r2SCAN molecular dynamics predicts that the recoil ejection of HfBr from the surface of hydroxylated monoclinic HfO2(001), with 7.6 bridging OH per nm², then modified (OH replaced by Br: 0.9 per nm²) (kick along the outward normal to the group HfBr as a whole, which has 6 Hf-O bonds to the surface and whose Hf lies 2.44 Å below the highest atom, 1.06 nm² cell at 0 K) (remark: not checked against measurements) has an outward kinetic energy left to the HfBr(OH)3 once it has escaped (estimated after a recoil of 17.27 eV) of 1.60 eV, an outward kinetic energy left to the HfBr(OH)3 once it has escaped (estimated after a recoil of 18.52 eV) of 3.83 eV and an outward kinetic energy left to the HfBr(OH)3 once it has escaped (estimated after a recoil of 30.86 eV) of 18.15 eV.